Computed values

* NiRhIr in I4mm: r2SCAN unscreened free-carrier plasma energy ħω_p 7.60 eV, minimum unscreened plasma energy over polarizations 7.45 eV, position of the lowest plasmon resonance 23.72 eV, localised surface plasmon Q factor (−ε_1/ε_2) for 633 nm light 0.91, percentage of solar radiation absorbed by an opaque slab 20 %, VLT (10 nm film) 11 %
* KUGeO5 in C2/c: r2SCAN+U electric field gradient V_zz at K 2.99 ×10²¹ V/m², EFG asymmetry parameter η at the K site 0.73, magnitude of C_Q(K) 4.35 MHz, highest pure quadrupole resonance frequency of potassium 2.36 MHz, electric field gradient V_zz at Ge -1.54 ×10²¹ V/m², EFG asymmetry parameter η at the Ge site 0.42
* Y3RhIr2Zn2Sn in Amm2: r2SCAN interband part of Im ε(ω) at a photon energy of 3 eV 16, interband part of Im ε(ω) at a photon energy of 5 eV 7.8
* Y2Co17C in C2/m: r2SCAN DOS(E_F) 0.78 per eV per atom
* YPd9Ag2 in P4/mmm: r2SCAN absorption cross section per unit volume of a small sphere in water from 400 to 700 nm 18 μm²/μm³, absorption cross section per unit volume of a small sphere in water from 700 to 1350 nm 4.8 μm²/μm³
* Zr2Ti2In3 in Cmmm: r2SCAN magnitude of C_Q(Ti) 8.04 MHz, highest pure quadrupole resonance frequency of titanium 1.71 MHz
* FeNbTe5 in Cmcm: r2SCAN+rVV10 net magnetic moment μ 0.00 μB/atom
* Ag2TeF6 in P4_2/mnm: r2SCAN electron mass m* in the basal (ab) plane 1.1 m0, electron effective mass along c 15 m0
* Y2MgAu4Si3 in P-4m2: r2SCAN volume 19.0 Å³/atom
* Cu4Ge3SiO12 in Pmm2: r2SCAN+rVV10 electron effective mass 4.10 m0
* AsClF2 in Ama2: HSE06 calculated minimum direct band gap 5.59 eV, calculated E_g^SOC 5.58 eV
* SnSb2O6 in P-31m: r2SCAN formation energy relative to the convex hull 161 meV/atom, cohesive energy 4.28 eV atom⁻¹, crystallographic density D_x 5.91 g cm⁻³, formation energy per atom including spin-orbit coupling -1.448 eV atom⁻¹